Calculated properties

Compound  Case  Theory  r_min(Cu–N), charge state q = +2 [angstrom]  r_min(Cu–N), charge state q = +1 [angstrom]  r_min(Cu–B), charge state q = -1 [angstrom]
cubic BN  interstitial Cu atom (Cu_i)  DFT-HSE06  1.71  1.76  1.72